Simulation summary

| compound | symmetry | system | functional | result |
|---|---|---|---|---|
| zinc germanate | No. 122 | (110) surface, 12.6-Å-thick slab | DFT-PBEsol | electron affinity χ 5.51 eV |
| beta-gallium nitride | - | substitutional Sn impurity at the N site, 1 in every 27 substituted | PET-OMat-S (machine-learned potential) | substitution energy E_sub 7.82 eV |